Computed values

ZrO2 with the monoclinic P21/c structure and dual cation substitution by La (12.5%) and W (6.25%), zero pressure, one Zr26La4W2O64 SQS by LDA (remark: not checked against measurements; the monoclinic phase is strongly distorted) -> shortest edge of the pseudocubic cell 5.136 Å, middle edge of the pseudocubic cell 5.175 Å, longest edge of the pseudocubic cell 5.382 Å
polar orthorhombic (Pca21) ZrO2 with Ga on 6.25% of the cation sites and compensating vacancies on 1.56% of the O sites, clamped to the polar phase's (001) plane at +3% biaxial strain, in its own lowest orientation, one quasi-random Zr30Ga2O63 cell by LDA (remark: not checked against measurements) -> shortest edge of the pseudocubic cell 4.905 Å, middle edge of the pseudocubic cell 5.157 Å, longest edge of the pseudocubic cell 5.353 Å